Computed values

1. tetragonal LiUN2 (space group I41/amd), (001) slab, 16.5 Å thick: HSE (remark: doubtful) calculated electronic band gap 1.62 eV
2. monoclinic Hg4Zn5CdS6Te4 (space group Cm): r2SCAN+SOC (remark: doubtful: it includes the strain energy of another functional's geometry) formation energy from the elements -0.50 eV atom⁻¹
3. rhombohedral La8PtAs3Te4 (space group R-3m), neutral native tellurium interstitial, 32 atoms per supercell, pure elements as reference: PET-OMat-S (machine-learned potential) E_f -1.08 eV
4. tetragonal Mg2TaPt3 (space group P4/mmm), (101) slab, 11.1 Å thick: HSE density of electronic states g(E) within roughly 0.2 eV on either side of the Fermi level 0.350 states/eV per atom